With DFT-PBEsol, we obtain for AlW (space group P4/mmm, tetragonal) (on the lattice of TiAl) a calculated band gap of 0.00 eV.